DFT results

Within DFT (r2SCAN), yttrium ruthenium zinc carbide (Y2Ru2Zn2C) in C2/m is found to have an interband ε2 (0.5 eV) of 46, an interband ε2 (0.75 eV) of 39, an interband ε2 (1 eV) of 34, an interband ε2 (1.25 eV) of 28, an interband ε2 (1.5 eV) of 22 and an interband ε2 (2 eV) of 20.
La6BiP2Se3 in C2/m was studied in r2SCAN+rVV10, where its interband ε2 (0.5 eV) equals 35, its interband ε2 (0.75 eV) equals 7.6, its interband ε2 (1 eV) equals 2.9, its interband ε2 (1.25 eV) equals 1.5, its interband ε2 (1.5 eV) equals 1.1 and its interband ε2 (2 eV) equals 2.8.
intermetallic IrZn4Ga in C2/c was studied in DFT (r2SCAN), where its interband ε2 (0.5 eV) equals 41, its interband ε2 (0.75 eV) equals 44, its interband ε2 (1 eV) equals 36, its interband ε2 (1.25 eV) equals 31, its interband ε2 (1.5 eV) equals 31 and its interband ε2 (2 eV) equals 29.
Within DFT (r2SCAN), intermetallic TaNiCu2 in Pmmn is found to have an interband ε2 (0.5 eV) of 33, an interband ε2 (0.75 eV) of 28, an interband ε2 (1 eV) of 24, an interband ε2 (1.25 eV) of 25, an interband ε2 (1.5 eV) of 26 and an interband ε2 (2 eV) of 22.
intermetallic CaY4Au5 in P4/mmm was studied in DFT (r2SCAN), where its interband ε2 (3 eV) equals 7.0 and its interband ε2 (5 eV) equals 6.4.
LaMgZn10 in Pmmm was studied in DFT (r2SCAN), where its interband ε2 (3 eV) equals 15 and its interband ε2 (5 eV) equals 4.5.
Within DFT (r2SCAN), intermetallic CaAu3 in Pmmn is found to have an interband ε2 (0.5 eV) of 54, an interband ε2 (0.75 eV) of 33, an interband ε2 (1 eV) of 24, an interband ε2 (1.25 eV) of 24, an interband ε2 (1.5 eV) of 18 and an interband ε2 (2 eV) of 15.
Cr4InGeN2 in P-6m2 was studied in DFT (r2SCAN), where its interband ε2 (0.5 eV) equals 22, its interband ε2 (0.75 eV) equals 49, its interband ε2 (1 eV) equals 37, its interband ε2 (1.25 eV) equals 24, its interband ε2 (1.5 eV) equals 23 and its interband ε2 (2 eV) equals 20.
Within DFT (r2SCAN), intermetallic VCrMnAl in F-43m is found to have an interband ε2 (3 eV) of 18 and an interband ε2 (5 eV) of 8.4.
Within r2SCAN+rVV10, Ca2FeRuB2 in P-4m2 is found to have an interband ε2 (3 eV) of 7.9 and an interband ε2 (5 eV) of 5.3.
Within r2SCAN+rVV10, Nb2PtSe2S4 in C2/m is found to have an interband ε2 (0.5 eV) of 5.4, an interband ε2 (0.75 eV) of 3.5, an interband ε2 (1 eV) of 2.6, an interband ε2 (1.25 eV) of 3.5, an interband ε2 (1.5 eV) of 5.5 and an interband ε2 (2 eV) of 5.8.
Within DFT (r2SCAN), zirconium titanium palladium phosphide (Zr2TiPd4P4) in Pm is found to have an interband ε2 (3 eV) of 14 and an interband ε2 (5 eV) of 8.3.